Simulation summary

Within PW91, WC2 (P6222, No. 180) is found to have a near-Fermi-level density of states (DOS, window half-width ≈ 0.2 eV) of 0.316 states/eV per atom. A nanosheet of ordered MoS1.5Se0.5 (lattice fixed to that of Sn2S3Se) was studied in MS2 (remark: doubtful), where its near-Fermi-level density of states (DOS, window half-width ≈ 0.2 eV) equals 0.353 states/eV per atom. Within DFT (PBE), Ni2AlSb (P4mm) (-1.5% biaxial strain in the (100) plane) is found to have a near-Fermi-level density of states (DOS, window half-width ≈ 0.2 eV) of 0.414 states/eV per atom, a mean Fermi velocity ⟨vF⟩ of 4.870 10⁵ m/s and a mean in-plane stress σ∥ (positive = tensile) of -1.693 GPa. Within WC, In2PSb (R-3m) (+3% biaxial strain in the (0001) plane) is found to have a near-Fermi-level density of states (DOS, window half-width ≈ 0.2 eV) of 0.518 states/eV per atom and a mean Fermi velocity ⟨vF⟩ of 7.738 10⁵ m/s. Within DFT (PBE), ordered Si2.5Ge1.5C (I-4m2, No. 119) (+2% equibiaxial strain in (001)) is found to have a near-Fermi-level density of states (DOS, window half-width ≈ 0.2 eV) of 0.092 states/eV per atom, a strain energy Es of 7.009 meV atom⁻¹ and a mean in-plane stress σ∥ (positive = tensile) of 3.493 GPa. PtCo3Si4 (Amm2) (+1.12% shear strain between [100] and [001]) was studied in DFT (PBEsol), where its near-Fermi-level density of states (DOS, window half-width ≈ 0.2 eV) equals 0.588 states/eV per atom, its spin polarisation of the electronic states near the Fermi level equals -29.79 %, its largest atomic spin magnetic moment equals 0.446 Bohr magnetons, its strain energy Es equals 0.557 meV atom⁻¹ and its shear stress σs equals 1.362 GPa. Within vdW-DF, Co3Ni4Cu3 (P3m1, No. 156) is found to have a near-Fermi-level density of states (DOS, window half-width ≈ 0.2 eV) of 0.918 states/eV per atom, a spin polarisation of the electronic states near the Fermi level of -58.49 % and a largest atomic spin magnetic moment of 1.637 Bohr magnetons. Within MS2, Ca2PdO2Cl2 (I4/mmm, No. 139) (remark: doubtful) is found to have a near-Fermi-level density of states (DOS, window half-width ≈ 0.2 eV) of 0.141 states/eV per atom.